DFT results

* TbCuSb2 (space group P4/nmm): r2SCAN meta-GGA ω_p 5.08 eV, RMS Fermi velocity 8.77 ×10⁵ m/s, figure of merit ρ_0λ 19.6 ×10⁻¹⁶ Ω m², lowest free-carrier plasma energy 2.21 eV, largest principal plasma frequency 6.03 eV, best-axis ρλ 14.6 ×10⁻¹⁶ Ω m²
* LaPdAuSn2 (space group I-4m2): r2SCAN meta-GGA ω_p 5.27 eV, RMS Fermi velocity 8.14 ×10⁵ m/s, figure of merit ρ_0λ 15.0 ×10⁻¹⁶ Ω m², lowest free-carrier plasma energy 4.78 eV, largest principal plasma frequency 6.13 eV, best-axis ρλ 11.5 ×10⁻¹⁶ Ω m²
* AgZn₄Ga₄ (space group I4/mmm, #139): r2SCAN meta-GGA ω_p 9.60 eV, RMS Fermi velocity 13.5 ×10⁵ m/s, figure of merit ρ_0λ 7.80 ×10⁻¹⁶ Ω m², lowest free-carrier plasma energy 9.18 eV, largest principal plasma frequency 10.39 eV, best-axis ρλ 6.56 ×10⁻¹⁶ Ω m²
* Ni₂Pt₃Au (space group P4/mmm, #123): r2SCAN meta-GGA ω_p 6.38 eV, RMS Fermi velocity 5.10 ×10⁵ m/s, figure of merit ρ_0λ 7.95 ×10⁻¹⁶ Ω m², lowest free-carrier plasma energy 5.78 eV, largest principal plasma frequency 6.66 eV, best-axis ρλ 7.16 ×10⁻¹⁶ Ω m²
* Y₆GeAs₃S₂ (space group C2/m, #12): r2SCAN meta-GGA ω_p 3.18 eV, RMS Fermi velocity 7.10 ×10⁵ m/s, figure of merit ρ_0λ 36.8 ×10⁻¹⁶ Ω m², lowest free-carrier plasma energy 2.72 eV, largest principal plasma frequency 3.50 eV, best-axis ρλ 31.2 ×10⁻¹⁶ Ω m²
* YPdAl6 (space group P4/mmm): r2SCAN meta-GGA ω_p 4.23 eV, RMS Fermi velocity 8.29 ×10⁵ m/s, figure of merit ρ_0λ 23.9 ×10⁻¹⁶ Ω m², lowest free-carrier plasma energy 4.12 eV, largest principal plasma frequency 4.29 eV, best-axis ρλ 23.6 ×10⁻¹⁶ Ω m²
* Ca₃Pd (space group Cmcm, #63): r2SCAN meta-GGA ω_p 2.80 eV, RMS Fermi velocity 4.14 ×10⁵ m/s, figure of merit ρ_0λ 27.7 ×10⁻¹⁶ Ω m², lowest free-carrier plasma energy 2.25 eV, largest principal plasma frequency 3.29 eV, best-axis ρλ 21.2 ×10⁻¹⁶ Ω m²
* Ca₃Zn₄Sn₂ (space group C2/m, #12): r2SCAN meta-GGA ω_p 3.44 eV, RMS Fermi velocity 5.85 ×10⁵ m/s, figure of merit ρ_0λ 26.4 ×10⁻¹⁶ Ω m², lowest free-carrier plasma energy 2.66 eV, largest principal plasma frequency 4.01 eV, best-axis ρλ 19.9 ×10⁻¹⁶ Ω m²
* CrCo₂Ru (space group P4/mmm, #123): r2SCAN meta-GGA ω_p 4.37 eV, RMS Fermi velocity 3.55 ×10⁵ m/s, figure of merit ρ_0λ 10.1 ×10⁻¹⁶ Ω m², lowest free-carrier plasma energy 4.16 eV, largest principal plasma frequency 4.77 eV, best-axis ρλ 8.30 ×10⁻¹⁶ Ω m²
* Cr₃RuN (space group Pm-3m, #221): r2SCAN meta-GGA ω_p 3.50 eV, RMS Fermi velocity 2.48 ×10⁵ m/s, figure of merit ρ_0λ 10.8 ×10⁻¹⁶ Ω m²
* Sr₃Pa₂ZrN₆ (space group C2/m, #12): r2SCAN meta-GGA ω_p 2.65 eV, RMS Fermi velocity 2.77 ×10⁵ m/s, figure of merit ρ_0λ 21.8 ×10⁻¹⁶ Ω m², lowest free-carrier plasma energy 2.23 eV, largest principal plasma frequency 3.26 eV, best-axis ρλ 16.0 ×10⁻¹⁶ Ω m²
* Rh3Ir2Pd (space group P4/mmm): r2SCAN meta-GGA ω_p 7.30 eV, RMS Fermi velocity 4.87 ×10⁵ m/s, figure of merit ρ_0λ 4.88 ×10⁻¹⁶ Ω m², lowest free-carrier plasma energy 6.20 eV, largest principal plasma frequency 7.79 eV, best-axis ρλ 4.29 ×10⁻¹⁶ Ω m²